At the DFT (r2SCAN) level, the (111) surface of Ba₂Fe₃IrAs₄ (space group P4/nmm) (remark: perhaps lowered by a distortion) shows a γ_surf of 0.8 J m-2.

At the r2SCAN+rVV10 level, CrSeS (space group C2/m) shows a cell volume per atom of 19 Å^3/atom.

According to DFT (r2SCAN), HfFeB₂ (space group Pnma) has a maximum local moment m_max of 1.54 Bohr magnetons, a μ0M of 0.00 T, a Fermi-level spin polarization magnitude of 0.00 % and a FM stabilisation energy against the most favourable competing order of -80 meV per magnetic atom.

At the r2SCAN+rVV10 level, GeMoO₅ (space group P1̄) shows a magnetization M of 0.0 μB/atom.

According to DFT (r2SCAN), NbWMn6 (space group P4/nmm) has a formation energy per atom of 0.0 eV/atom.

According to hybrid DFT (HSE06), Ba6AuScHf2Ge2O18 (space group I4/mmm) has a calculated Eg of 2.7 eV.

According to DFT (r2SCAN), Sc₄Mg₃Ag₃ (space group P4mm) has a cell volume per atom of 21 Å^3/atom.

According to hybrid DFT (HSE06), Li2MnSiO4(O2) (space group P21/m) has a calculated Eg of 2.6 eV.

According to hybrid DFT (HSE06), Rb₁₃Fe₁₇O₃₂ (space group I4̄) (remark: the magnetic order is undecided) has a magnetization M of 0.1 μB/atom.

At the r2SCAN+U level, BaNi2Cl6 (space group P-1) (remark: the magnetic order is undecided) shows a maximum local moment m_max of 1.68 Bohr magnetons, a μ0M of 0.00 T and a FM stabilisation energy against the most favourable competing order of 0.0 meV per magnetic atom.

According to r2SCAN+DMFT at 600 K with a fixed double counting, paramagnetic, Ti₈Fe₁₆AlSi₇ (space group Fm3̄m) (double counting: fixed, bands: r2scan, kelvin: 600) has a DMFT-calculated electronic gap of the paramagnet of 0.0 eV, a DFT+DMFT mass enhancement factor of 1.27, a DMFT electronic specific heat coefficient per formula unit of 27.3 mJ/(mol K²), a largest PM-state long-lived site magnetic moment along one axis calculated with DMFT of 0.07 Bohr magnetons and a highest DMFT-calculated instantaneous local moment along the quantization axis of 1.55 Bohr magnetons.

According to DFT (r2SCAN), NaCaSb (space group Pnma) has a modulus of rigidity (G) of 23 GPa and an elastic modulus (E) of 56 GPa.